{"compound": "polar orthorhombic (Pca21) Hf0.5Zr0.5O2 with Al on 6.25% of the cation sites, Si on 3.12% of the cation sites and compensating vacancies on 1.56% of the O sites", "system": "stress-free, one quasi-random Zr15Hf14Al2SiO63 cell, uniform polarization reversal with the polar and spacer layers swapping roles", "method": "r²SCAN+rVV10", "remark": "the polar phase is strongly distorted", "mean anion displacement relative to the cations [Å]": 0.350, "effective charge of an anion over its travel [e]": -1.96}
{"compound": "polar orthorhombic (Pca21) ZrO2 with Y on 6.25% of the cation sites and compensating vacancies on 1.56% of the O sites", "system": "(001) film at -1% biaxial strain, one quasi-random Zr30Y2O63 cell, uniform polarization reversal with the polar and spacer layers swapping roles", "method": "r²SCAN+rVV10", "mean anion displacement relative to the cations [Å]": 0.537, "effective charge of an anion over its travel [e]": -2.01}
{"compound": "polar orthorhombic (Pca21) ZrO2 with La on 3.12% of the cation sites, Ga on 3.12% of the cation sites and compensating vacancies on 1.56% of the O sites", "system": "stress-free, one quasi-random Zr30LaGaO63 cell, uniform polarization reversal with oxygen crossing the cation planes, through Pbcm", "method": "r²SCAN+rVV10", "mean anion displacement relative to the cations [Å]": 0.703, "effective charge of an anion over its travel [e]": -2.02}
{"compound": "polar o-HfO2 with 3.12% of the cations replaced by Mg and 1.56% of the O sites left vacant as compensation", "system": "Hf31MgO63 SQS (one configuration), (111) film strained biaxially by +1%, collective polarization reversal with role reversal of polar and spacer layers", "method": "r²SCAN+rVV10", "mean anion displacement relative to the cations [Å]": 0.533, "effective charge of an anion over its travel [e]": -1.94}
{"compound": "polar o-ZrO2 with 9.38% of the cations replaced by Pb and 4.69% of the O sites left vacant as compensation", "system": "stress-free, one SQS (Zr29Pb3O61), homogeneous switching, polar layers become spacers and spacers become polar", "method": "r²SCAN+rVV10", "mean anion displacement relative to the cations [Å]": 0.454, "effective charge of an anion over its travel [e]": -1.96}
{"compound": "polar orthorhombic (Pca21) HfO2 with Ti on 25% of the cation sites", "system": "stress-free, one quasi-random Hf24Ti8O64 cell, uniform polarization reversal with the polar and spacer layers swapping roles", "method": "r²SCAN+rVV10", "mean anion displacement relative to the cations [Å]": 0.476, "effective charge of an anion over its travel [e]": -1.95}
{"compound": "cation–anion codoped Pca2₁ HfO2 (La on 3.12% of cation sites, F on 1.56% of anion sites)", "system": "stress-free, one SQS (Hf31LaO63F), homogeneous switching, polar layers become spacers and spacers become polar", "method": "r²SCAN+rVV10", "mean anion displacement relative to the cations [Å]": 0.565, "effective charge of an anion over its travel [e]": -1.93}
{"compound": "polar orthorhombic (Pca21) Hf0.5Zr0.5O2 with Ge on 3.12% of the cation sites and uncompensated vacancies on 3.12% of the O sites", "system": "stress-free, one quasi-random Zr16Hf15GeO62 cell, uniform polarization reversal with oxygen crossing the cation planes, through Pbcm", "method": "r²SCAN+rVV10", "mean anion displacement relative to the cations [Å]": 0.692, "effective charge of an anion over its travel [e]": -2.08}
{"compound": "polar orthorhombic (Pca21) HfO2 with Y on 6.25% of the cation sites and Ta on 6.25% of the cation sites", "system": "stress-free, one quasi-random Hf28Y2Ta2O64 cell, uniform polarization reversal through the tetragonal structure", "method": "r²SCAN+rVV10", "mean anion displacement relative to the cations [Å]": 0.570, "effective charge of an anion over its travel [e]": -1.95}
{"compound": "polar o-Hf0.5Zr0.5O2 with 3.12% of the cations replaced by Ca and 1.56% of the O sites left vacant as compensation", "system": "uniform switching through the tetragonal structure, (001) film, ε_biax = -1%, one quasirandom Zr16Hf15CaO63 cell", "method": "r²SCAN+rVV10", "mean anion displacement relative to the cations [Å]": 0.543, "effective charge of an anion over its travel [e]": -2.00}
{"compound": "AlN (wurtzite), Li content 4.17% and Ti content 8.33% of cation sites", "system": "zero pressure, single Al42Ti4Li2N48 SQS realization, uniform (no nucleation or domain walls) switching through the layered hexagonal structure", "method": "r²SCAN+rVV10", "mean anion displacement relative to the cations [Å]": 1.161, "effective charge of an anion over its travel [e]": -2.97}
{"compound": "Sc/Ta co-substituted Pca2₁ Hf0.5Zr0.5O2 (Sc on 12.5% of cation sites, Ta on 12.5% of cation sites)", "system": "stress-free, one SQS (Hf12Zr12Sc4Ta4O64), homogeneous switching, polar layers become spacers and spacers become polar", "method": "r²SCAN+rVV10", "mean anion displacement relative to the cations [Å]": 0.571, "effective charge of an anion over its travel [e]": -1.96}
{"compound": "polar o-HfO2 with 3.12% of the cations replaced by Ba and 1.56% of the O sites left vacant as compensation", "system": "Hf31BaO63 SQS (one configuration), (111) film strained biaxially by -2%, collective polarization reversal with role reversal of polar and spacer layers", "method": "r²SCAN+rVV10", "mean anion displacement relative to the cations [Å]": 0.558, "effective charge of an anion over its travel [e]": -1.95}
{"compound": "polar o-ZrO2 with 6.25% of the cations replaced by Gd and 1.56% of the O sites left vacant as compensation", "system": "Zr30Gd2O63 SQS (one configuration), (111) film strained biaxially by 0%, collective polarization reversal with role reversal of polar and spacer layers", "method": "r²SCAN+rVV10", "mean anion displacement relative to the cations [Å]": 0.525, "effective charge of an anion over its travel [e]": -1.99}
{"compound": "anion-substituted WZ Al0.75Sc0.25N ([P] = 8.33% of anions)", "system": "zero pressure, single Al36Sc12P4N44 SQS realization, uniform (no nucleation or domain walls) switching through the layered hexagonal structure", "method": "r²SCAN+rVV10", "mean anion displacement relative to the cations [Å]": 1.035, "effective charge of an anion over its travel [e]": -2.99}
{"compound": "polar o-Hf0.5Zr0.5O2 with 3.12% of the cations replaced by Mg and 1.56% of the O sites left vacant as compensation", "system": "(001) film, +2% biaxial strain, Zr16Hf15MgO63 SQS cell, homogeneous polarization switching via Pbcm with O crossing the cation planes", "method": "r²SCAN+rVV10", "mean anion displacement relative to the cations [Å]": 0.736, "effective charge of an anion over its travel [e]": -2.06}